Computed values

Task: estimate the r2SCAN+D3(BJ) result for the (112̄0) surface of RbLuO₂ (space group P6₃/mmc) (6.8 Å thick layer).
Answer: conduction band minimum below the vacuum level 0.8 eV

Task: estimate the DFT (PBEsol) result for the (112̄0) surface of NaYTl₂Cl₆ (space group R3̄) (3.8 Å thick layer).
Answer: conduction band minimum below the vacuum level 3.4 eV

Task: estimate the HISS result for the (101̄0) surface of Ga₅AlN₃As₃ (space group P31m) (10.7 Å thick layer) (remark: doubtful: this k-mesh is coarse for a metal).
Answer: conduction band minimum below the vacuum level 4.0 eV

Task: estimate the HSE06+D3(BJ) result for a two-dimensional (2D) nanosheet of GaSF (space group R3m) (layer count 1) (remark: doubtful).
Answer: conduction band minimum below the vacuum level 3.0 eV

Q: What does DFT (r2SCAN) give for the (001) surface of orthorhombic caesium permanganate (space group Pnma) (7.9 Å thick layer)?
A: The conduction band minimum below the vacuum level is 5.0 eV.

Task: estimate the DFT (LDA) result for a sheet of TlHCl2 (space group P21/m) (1 layer).
Answer: conduction band minimum below the vacuum level 3.5 eV

Q: What does DFT (r2SCAN) give for the (001) surface of ordered Mg₀.₅Zn₀.₅O (space group I4₁/amd) (8.5 Å thick layer)?
A: The conduction band minimum below the vacuum level is 2.7 eV.

Task: estimate the HSE06+D3 result for a two-dimensional (2D) nanosheet of diindium trisulfide (space group Cmc2₁) (2 layers thick).
Answer: conduction band minimum below the vacuum level 4.7 eV

Q: What does DFT (r2SCAN) give for the (001) surface of VNbO4 (space group P2/c) (7.5 Å film)?
A: The conduction band minimum below the vacuum level is 4.6 eV.

Task: estimate the DFT (PBEsol) result for the (001) surface of ScSbTe (space group Pnma) (14.5 Å thick layer).
Answer: conduction band minimum below the vacuum level 4.1 eV

Task: estimate the DFT (LDA) result for the (110) surface of CsCl-type potassium fluoride (6.7 Å thick layer).
Answer: conduction band minimum below the vacuum level 1.0 eV

Q: What does r2SCAN+D3(BJ)-ATM give for the (100) surface of rubidium trichlorostannate (space group P2₁/m) (5.5 Å thick layer)?
A: The conduction band minimum below the vacuum level is 2.9 eV.

Q: What does r2SCAN+SOC give for the (100) surface of HgTlCl (space group P4/nmm) (6.5 Å thick layer)?
A: The conduction band minimum below the vacuum level is 3.6 eV.

Q: What does r2SCAN+rVV10 give for a two-dimensional (2D) nanosheet of stannous iodide (space group C2/m) (layer count 1)?
A: The conduction band minimum below the vacuum level is 3.7 eV.

Q: What does r2SCAN+D3(BJ) give for the (110) surface of distrontium stannate (space group Cmce) (10.4 Å thick layer)?
A: The conduction band minimum below the vacuum level is 2.6 eV.

Q: What does DFT (r2SCAN) give for the (11-20) surface of LaIrSbO6 (space group P312) (5.3 Å film)?
A: The conduction band minimum below the vacuum level is 5.0 eV.